Simulation summary

SiC in P63mc, interstitial He at the Si core of the basal 90° Shockley partial, 4H polytype, Burgers vector 1/3⟨1-100⟩, line along ⟨11-20⟩, glide plane (0001), core structure: glide set, with the double-period reconstruction, one defect per 12.3 Å of line by HSE06 on r2SCAN geometries (remark: the same calculation in r2SCAN missed its lab check in Si) → binding energy to the dislocation (positive = attractive) at a Fermi level 0.6 eV above the VBM 0.57 eV, binding energy to the dislocation (positive = attractive) at a Fermi level 2.91 eV above the VBM 0.57 eV
AlAs in F-43m, As on Al's site at the As core of the perfect 60° dislocation, Burgers vector 1/2⟨110⟩, line along ⟨110⟩, glide plane (111), core structure: glide set, with a 5/7 ring and a single period, one defect per 16.1 Å of line by dielectric-dependent r2SCAN hybrid on r2SCAN geometries (remark: the same calculation in r2SCAN missed its lab check in Si; includes the potential of a charged line, which depends on the cell) → E<sub>b</sub> to the dislocation (E<sub>b</sub> > 0 attractive), E<sub>F</sub> at midgap, q<sub>core</sub> = +2, q<sub>bulk</sub> = +1 0.73 eV
GaAs in F-43m, Ga_As substitutional defect in the As core of a 60° full dislocation, Burgers vector 1/2⟨110⟩, line along ⟨110⟩, glide plane (111), core structure: glide set, with a 5/7 ring and a single period, one defect per 16.0 Å of line by HSE06 on r2SCAN geometries (remark: the same calculation in r2SCAN missed its lab check in Si) → binding energy to the dislocation (positive = attractive) at a Fermi level 0.17 eV above the VBM 3.32 eV, binding energy to the dislocation (positive = attractive) at a Fermi level 1.08 eV above the VBM 1.38 eV
Si in Fd-3m, Si-site Cd at a full 60° dislocation, Burgers vector 1/2⟨110⟩, line along ⟨110⟩, glide plane (111), core structure: glide set, with a 5/7 ring and its core atoms paired along the line, one defect per 15.4 Å of line by HSE06 on r2SCAN geometries (remark: the same calculation in r2SCAN missed its lab check) → segregation energy to the dislocation for charge state -1, sign chosen so that positive means attraction 1.55 eV, segregation energy to the dislocation for charge state 0, sign chosen so that positive means attraction 1.36 eV
Ge in Fd-3m, silver interstitial at the 90° Shockley partial, Burgers vector 1/6⟨112⟩, line along ⟨110⟩, glide plane (111), core structure: glide set, with the double-period reconstruction, one defect per 16.1 Å of line by HSE06 on r2SCAN geometries (remark: the same calculation in r2SCAN missed its lab check in Si; an electronic state is unsure) → segregation energy to the dislocation for charge state +1, sign chosen so that positive means attraction 0.91 eV
Ta in Im-3m, substitutional Mo on the Ta site at the 1/2⟨111⟩ screw dislocation, 1/2⟨111⟩ dislocation, line along ⟨111⟩, one defect every 8.5 Å along the dislocation by RPBE on PBEsol geometries (remark: the same calculation in r2SCAN missed its lab check; only the best place tried, as it's hardly bound or is repelled) → binding energy to the dislocation (positive = attractive) 0.00 eV
AlN in P63mc, S on N's site at the threading edge (a-type) dislocation, Burgers vector 1/3⟨11-20⟩, line along [0001], glide plane (1-100), core structure: 4 ring, one defect per 10.0 Å of line by r2SCAN (remark: this method missed its lab check in Si; the clean core has a lower form, which was corrected for; the core shifts or is rebuilt, so it depends on the defects' spacing) → binding energy to the dislocation (positive = attractive) at a Fermi level 0.56 eV above the VBM 2.52 eV, binding energy to the dislocation (positive = attractive) at a Fermi level 3.09 eV above the VBM 2.90 eV
Pt in Fm-3m, Ni solute substituting for Pt at the 60° dislocation with Burgers vector 1/2⟨110⟩, b = 1/2⟨110⟩, line direction ⟨110⟩, slip plane (111), defect spacing of 8.3 Å along the line by RPBE on PBEsol geometries (remark: the same calculation in r2SCAN missed its lab check in other metals; relaxed with another moment than this method's) → binding energy to the dislocation (positive = attractive) 0.07 eV
InP in F-43m, vacant P site at the P-core 30° Shockley partial dislocation, Burgers vector 1/6⟨112⟩, line along ⟨110⟩, glide plane (111), core structure: glide set, with its core atoms paired along the line, one defect per 16.7 Å of line by dielectric-dependent r2SCAN hybrid on r2SCAN geometries (remark: the same calculation in r2SCAN missed its lab check in Si; includes the potential of a charged line, which depends on the cell) → E<sub>b</sub> to the dislocation (E<sub>b</sub> > 0 attractive), E<sub>F</sub> at midgap, q<sub>core</sub> = -1, q<sub>bulk</sub> = +1 1.15 eV
GaN in P63mc, Ge on Ga's site at the perfect basal screw dislocation, Burgers vector 1/3⟨11-20⟩, line along ⟨11-20⟩, core structure: shuffle set, in the middle of a six-membered ring, one defect per 12.7 Å of line by HSE06 on r2SCAN geometries (remark: the same calculation in r2SCAN missed its lab check in Si) → segregation energy to the dislocation for charge state +1, sign chosen so that positive means attraction 0.09 eV
Nb in Im-3m, Fe on Nb's site at the 1/2⟨111⟩ edge dislocation, Burgers vector 1/2⟨111⟩, line along ⟨112⟩, glide plane (110), one defect per 8.0 Å of line by RPBE on PBEsol geometries (remark: the same calculation in r2SCAN missed its lab check in other metals) → binding energy to the dislocation (positive = attractive) 0.62 eV
AlSb in F-43m, Te substituting for Sb at the Sb core of a 90° Shockley partial, Burgers vector 1/6⟨112⟩, line along ⟨110⟩, glide plane (111), core structure: glide set, with the double-period reconstruction, one defect per 17.5 Å of line by r2SCAN (remark: this method missed its lab check in Si; the core shifts or is rebuilt, so it depends on the defects' spacing; includes the potential of a charged line, which depends on the cell) → E<sub>b</sub> to the dislocation (E<sub>b</sub> > 0 attractive), E<sub>F</sub> at midgap, q<sub>core</sub> = -2, q<sub>bulk</sub> = +1 1.17 eV, segregation energy to the dislocation for charge state +1, sign chosen so that positive means attraction -0.11 eV